Task: estimate the HSE06-D3(BJ)//r2SCAN+rVV10 result for RuO4 adsorbed on a full inhibitor layer of (dimethylamino)trimethylsilane (bound by SiMe3(NMe2) + H* → SiC3H9* + C2H7N; 0.7 per nm²) on methylated a-SiO$_2$ (SiOCH model) with 2.8 Si-CH$_3$ and 1.4 OH per nm² (A = 1.45 nm² per cell) (remark: not checked against measurements; one patch of a glass that a learned potential made; the slab may have a lower form).
Answer: energy of molecular adsorption, with negative values meaning bound -0.69 eV